Computed values

## (10-10) Pb₃CdS₂Se₂ surface (space group R-3m), 6.0 Å film
r2SCAN+rVV10 results
surface energy per unit area: 0.57 J/m^2